O vacancy near the SiO2/4H-SiC interface on the polar basal-plane faces, 5.2 Å into the amorphous SiO2 from interface 1, the Si face, (0001), of 4H-SiC against SiO2, total charge +1, reaction: Si-H-Si → Si-Si + H on a nearby anion
functional: r2SCAN + transition-state theory with a kT/h prefactor
remark: one path at one site in one model; not checked against measurements
log10 of the zero-point-corrected forward rate per second (at 125 °C): -17.7
log10 of the zero-point-corrected forward rate per second (at 400 °C): -5.0

Ga dangling bond back-bonded to three N atoms near the Al2SiO5/GaN(0001) interface, 0.9 Å into the GaN from interface 1, the Ga face, (0001), of GaN against Al2SiO5, total charge 0, reaction: among the atoms of Ga• + H2, a step that breaks H-H and forms Ga-H
functional: HSE06 + transition-state theory with a kT/h prefactor
remark: one path at one site in one model; a more direct path may be much lower; not checked against measurements
log10 of the zero-point-corrected forward rate per second (at 125 °C): 7.4
log10 of the zero-point-corrected forward rate per second (at 400 °C): 9.9

Si dangling bond back-bonded to two Si and one O near the HfO2/Si(001) interface, 0.4 Å into the Si from interface 1, the upper (001) face of Si against HfO2, total charge 0, reaction: Si-H → H in one of that atom's back bonds
functional: r2SCAN + transition-state theory with a kT/h prefactor
remark: one path at one site in one model; the same calculation in HSE06 missed its lab check
log10 of the zero-point-corrected forward rate per second (at 125 °C): -9.4
log10 of the zero-point-corrected forward rate per second (at 400 °C): -0.1

O-vacancy defect near the interface of an amorphous HfO2 film on amorphous SiO2 (model #2), 1.2 Å into the amorphous SiO2 from interface 1, total charge 0, reaction: Si-Si + H2O → Si-OH + H-Si
functional: r2SCAN+rVV10 + transition-state theory with a kT/h prefactor
remark: one path at one site in one model; not checked against measurements
log10 of the zero-point-corrected forward rate per second (at 125 °C): -10.4
log10 of the zero-point-corrected forward rate per second (at 400 °C): -0.7
log10 of the zero-point-corrected reverse rate per second (at 125 °C): -15.3
log10 of the zero-point-corrected reverse rate per second (at 400 °C): -3.5

missing O atom near the interface of amorphous Hf0.5Zr0.5O2 with amorphous SiO2, 1.9 Å into the amorphous Hf0.5Zr0.5O2 from interface 1, total charge +1, reaction: H in the O vacancy → the vacancy + H on a nearby anion
functional: HSE06 + transition-state theory with a kT/h prefactor
remark: one path at one site in one model; not checked against measurements
log10 of the zero-point-corrected forward rate per second (at 125 °C): -22.0
log10 of the zero-point-corrected forward rate per second (at 400 °C): -7.5

regular hafnium–oxygen bond near the interface of HfSiO4 on silicon(001), 1.4 Å into the amorphous HfSiO4 from interface 1, the upper (001) face of Si against HfSiO4, total charge 0, reaction: Hf-O + H2 → Hf-H + H-O
functional: HISS + transition-state theory with a kT/h prefactor
remark: one path at one site in one model; not checked against measurements
log10 of the zero-point-corrected forward rate per second (at 125 °C): -19.8
log10 of the zero-point-corrected forward rate per second (at 400 °C): -6.2
log10 of the zero-point-corrected reverse rate per second (at 125 °C): 10.5
log10 of the zero-point-corrected reverse rate per second (at 400 °C): 11.7

V_O close to the interface of SiO2 with unstrained Si0.25Ge0.75(001), 0.1 Å into the Si0.25Ge0.75 from interface 1, total charge +1, reaction: Si-H-Si → Si-Si + H on a nearby anion
functional: r2SCAN + transition-state theory with a kT/h prefactor
remark: one path at one site in one model; not checked against measurements
log10 of the zero-point-corrected forward rate per second (at 125 °C): -10.4
log10 of the zero-point-corrected forward rate per second (at 400 °C): -0.7

an N dangling bond (backed by two Si and one Ga) near the interface of Si3N4 on the polar faces of Al0.25Ga0.75N, 1.4 Å into the amorphous Si3N4 from interface 1, the metal face, (0001), of Al0.25Ga0.75N against Si3N4, total charge 0, reaction: N-H + H′2 → N-H′ + HH′
functional: HISS + transition-state theory with a kT/h prefactor
remark: one path at one site in one model; not checked against measurements
log10 of the zero-point-corrected forward rate per second (at 125 °C): -10.6
log10 of the zero-point-corrected forward rate per second (at 400 °C): -0.7
log10 of the zero-point-corrected reverse rate per second (at 125 °C): -10.6
log10 of the zero-point-corrected reverse rate per second (at 400 °C): -0.8

regular O atom near the interface of amorphous SiO2 on rutile SnO2(101), 3.7 Å into the amorphous SiO2 from interface 1, total charge +1, reaction: O-H → H on another O, sought towards the channel's middle
functional: HSE06 + transition-state theory with a kT/h prefactor
remark: one path at one site in one model; a higher saddle may be missing; the reactants have a lower arrangement; not checked against measurements
log10 of the zero-point-corrected forward rate per second (at 125 °C): 5.8
log10 of the zero-point-corrected forward rate per second (at 400 °C): 9.0

ordinary In–O bond near the interface between the Al2O3 film and the cation-terminated In0.5Ga0.5As(001) surface, 0.5 Å into the amorphous Al2O3 from interface 1, the upper cation-terminated (001) face of In0.5Ga0.5As against Al2O3, total charge 0, reaction: among the atoms of In-O + H2, a step that breaks As-In, As-In, Ga-O, In-O and H-H and forms In-O, In-O, Ga-H and O-H
functional: r2SCAN+rVV10 + transition-state theory with a kT/h prefactor
remark: one path at one site in one model; a more direct path may be much lower; not checked against measurements
log10 of the zero-point-corrected forward rate per second (at 125 °C): 6.6
log10 of the zero-point-corrected forward rate per second (at 400 °C): 9.4

SiO2 on biaxially strained Si0.75Ge0.25(110) (in-plane lattice constant of Si), Si dangling bond (backed by three Si, a centre of the Pb family) near the interface, 0.9 Å into the Si0.75Ge0.25 from interface 1, total charge 0, reaction: Si-H + H2O → Si-OH + H2
functional: r2SCAN+rVV10 + transition-state theory with a kT/h prefactor
remark: one path at one site in one model; not checked against measurements
log10 of the zero-point-corrected forward rate per second (at 125 °C): -4.5
log10 of the zero-point-corrected forward rate per second (at 400 °C): 2.9
log10 of the zero-point-corrected reverse rate per second (at 125 °C): -11.1
log10 of the zero-point-corrected reverse rate per second (at 400 °C): -1.1

O vacancy near the interface of SiO2 deposited on the polar faces of Al0.25Ga0.75N, 1.1 Å into the amorphous SiO2 from interface 2, the N face, (000-1), of Al0.25Ga0.75N against SiO2, total charge 0, reaction: Si-Si + H2 → Si-H + H-Si
functional: r2SCAN + transition-state theory with a kT/h prefactor
remark: one path at one site in one model; not checked against measurements
log10 of the zero-point-corrected forward rate per second (at 125 °C): -18.3
log10 of the zero-point-corrected forward rate per second (at 400 °C): -5.3
log10 of the zero-point-corrected reverse rate per second (at 125 °C): -8.0
log10 of the zero-point-corrected reverse rate per second (at 400 °C): 0.8

silicon dangling bond backed by two Si and one Ge near the interface of HfO2/SiO2 on Si0.75Ge0.25(001) biaxially strained to Si, 0.4 Å into the Si0.75Ge0.25 from interface 1, the upper (001) face of Si0.75Ge0.25 against SiO2, total charge 0, reaction: Si• + HCl → Si-Cl + H
functional: HSE06 + transition-state theory with a kT/h prefactor
remark: one path at one site in one model; the released atom ends up bonded, not free; an end point may not be fully relaxed; not checked against measurements
log10 of the zero-point-corrected forward rate per second (at 125 °C): -2.0
log10 of the zero-point-corrected forward rate per second (at 400 °C): 4.3

V_O near the Al2O3/4H-SiC(0001) interface, 3.4 Å into the amorphous Al2O3 from interface 1, the Si face, (0001), of 4H-SiC against Al2O3, total charge +1, reaction: H in the O vacancy → the vacancy + H on a nearby anion
functional: r2SCAN + transition-state theory with a kT/h prefactor
remark: one path at one site in one model; may include a change elsewhere in the stack; more than one step, with one saddle converged; not checked against measurements
log10 of the zero-point-corrected forward rate per second (at 125 °C): -23.4
log10 of the zero-point-corrected forward rate per second (at 400 °C): -8.3

near-interface Ga-O bond (regular, non-defective) in SiO2 on polar-face GaN, 0.0 Å into the GaN from interface 1, the Ga face, (0001), of GaN against SiO2, total charge 0, reaction: among the atoms of Ga-O + HF, a step that breaks Ga-O, Ga-F and O-H and forms Ga-F, Ga-O and O-H
functional: r2SCAN + transition-state theory with a kT/h prefactor
remark: one path at one site in one model; a more direct path may be much lower; may include a change elsewhere in the stack; not checked against measurements
log10 of the zero-point-corrected forward rate per second (at 125 °C): 7.2
log10 of the zero-point-corrected forward rate per second (at 400 °C): 9.8
log10 of the zero-point-corrected reverse rate per second (at 125 °C): -1.1
log10 of the zero-point-corrected reverse rate per second (at 400 °C): 4.8

arsenic dangling bond backed by two Ga atoms and one As atom, near an Al2O3/GaAs(001) (As-terminated) interface, 1.2 Å into the GaAs from interface 1, the upper As-terminated (001) face of GaAs against Al2O3, total charge 0, reaction: As-H → bare As + H on a nearby anion
functional: r2SCAN + transition-state theory with a kT/h prefactor
remark: one path at one site in one model; not checked against measurements
log10 of the zero-point-corrected forward rate per second (at 125 °C): -5.7
log10 of the zero-point-corrected forward rate per second (at 400 °C): 2.1
log10 of the zero-point-corrected reverse rate per second (at 125 °C): 1.8
log10 of the zero-point-corrected reverse rate per second (at 400 °C): 6.6

an O vacancy near the interface of SiO2 on Si(001) (model 3), 5.7 Å into the amorphous SiO2 from interface 1, total charge 0, reaction: Si-Si + NH3 → Si-NH2 + H-Si
functional: r2SCAN+rVV10 + transition-state theory with a kT/h prefactor
remark: one path at one site in one model; an end point may not be fully relaxed; may include a change elsewhere in the stack; more than one step, with one saddle converged; the path dips below its start; not checked against measurements
log10 of the zero-point-corrected forward rate per second (at 125 °C): -1.2
log10 of the zero-point-corrected forward rate per second (at 400 °C): 4.8

an O vacancy near the interface of amorphous SiO2 on β-Ga2O3(-201), 5.1 Å into the amorphous SiO2 from interface 1, total charge +1, reaction: Si-H-Si → Si-Si + H on a nearby anion
functional: HISS + transition-state theory with a kT/h prefactor
remark: one path at one site in one model; not checked against measurements
log10 of the zero-point-corrected forward rate per second (at 125 °C): -19.9
log10 of the zero-point-corrected forward rate per second (at 400 °C): -6.2

non-defect Si-O bond near the interface of a-SiO2 covered by a-Y2O3, 0.7 Å into the amorphous SiO2 from interface 1, total charge 0, reaction: Si-O + H2 → Si-H + H-O
functional: r2SCAN + transition-state theory with a kT/h prefactor
remark: one path at one site in one model; may include a change elsewhere in the stack; not checked against measurements
log10 of the zero-point-corrected forward rate per second (at 125 °C): -4.0
log10 of the zero-point-corrected forward rate per second (at 400 °C): 3.1
log10 of the zero-point-corrected reverse rate per second (at 125 °C): -3.1
log10 of the zero-point-corrected reverse rate per second (at 400 °C): 3.7

unsaturated three-coordinated C with three C back-bonds close to the interface of SiO2 on diamond(111), 0.7 Å into the diamond from interface 1, total charge 0, reaction: C• + H2O → C-OH + H
functional: r2SCAN + transition-state theory with a kT/h prefactor
remark: one path at one site in one model; an end point may not be fully relaxed; not checked against measurements
log10 of the zero-point-corrected forward rate per second (at 125 °C): -24.8
log10 of the zero-point-corrected forward rate per second (at 400 °C): -9.2
log10 of the zero-point-corrected reverse rate per second (at 125 °C): 4.6
log10 of the zero-point-corrected reverse rate per second (at 400 °C): 8.2

non-defect Al-O bond near the interface of a-SiO2 covered by a-Al2O3, 0.6 Å into the amorphous Al2O3 from interface 1, total charge 0, reaction: among the atoms of Al-O + HF, a step that breaks Al-O, Al-O, Al-F and O-H and forms Al-F, Al-F, O-H and O-H
functional: r2SCAN+rVV10 + transition-state theory with a kT/h prefactor
remark: one path at one site in one model; a more direct path may be much lower; not checked against measurements
log10 of the zero-point-corrected forward rate per second (at 125 °C): -20.1
log10 of the zero-point-corrected forward rate per second (at 400 °C): -6.4
log10 of the zero-point-corrected reverse rate per second (at 125 °C): -14.6
log10 of the zero-point-corrected reverse rate per second (at 400 °C): -3.1

an O vacancy near the interface of SiO2 on Si0.5Ge0.5(001) strained to Si, 0.1 Å into the amorphous SiO2 from interface 1, total charge +1, reaction: among the atoms of Si-H-Si, a step that breaks Si-H and forms Si-Si and O-H
functional: HISS + transition-state theory with a kT/h prefactor
remark: one path at one site in one model; a more direct path may be much lower; more than one step, with one saddle converged; not checked against measurements
log10 of the zero-point-corrected forward rate per second (at 125 °C): -12.2
log10 of the zero-point-corrected forward rate per second (at 400 °C): -1.7
log10 of the zero-point-corrected reverse rate per second (at 125 °C): -0.5
log10 of the zero-point-corrected reverse rate per second (at 400 °C): 5.2

a Ge dangling bond (backed by three Ge) near the interface of Al2O3 on Ge(001), 0.6 Å into the Ge from interface 2, the lower (001) face of Ge against Al2O3, total charge 0, reaction: Ge-H → bare Ge + H in a nearby bond
functional: HISS + transition-state theory with a kT/h prefactor
remark: one path at one site in one model; not checked against measurements
log10 of the zero-point-corrected forward rate per second (at 125 °C): -16.1
log10 of the zero-point-corrected forward rate per second (at 400 °C): -4.0
log10 of the zero-point-corrected reverse rate per second (at 125 °C): 2.7
log10 of the zero-point-corrected reverse rate per second (at 400 °C): 7.1

oxygen vacancy near the interface of (0001)-oriented GaN with HfO2, 0.8 Å into the amorphous HfO2 from interface 1, the Ga face, (0001), of GaN against HfO2, total charge +1, reaction: H in the O vacancy → the vacancy + H on a nearby anion
functional: HISS + transition-state theory with a kT/h prefactor
remark: one path at one site in one model; not checked against measurements
log10 of the zero-point-corrected forward rate per second (at 125 °C): -14.9
log10 of the zero-point-corrected forward rate per second (at 400 °C): -3.3